First-principles data

Calculations on CdZn2S3 [P63mc] with DD-PBE0 yield a calculated min. direct gap of 2.839 eV. Calculations on MgV2O6 [C2/m] (-2.4% uniaxial strain along [100]) with evGW0@r2SCAN (remark: doubtful: a label or description may not fit the structure that was computed) yield a calculated min. direct gap of 5.530 eV.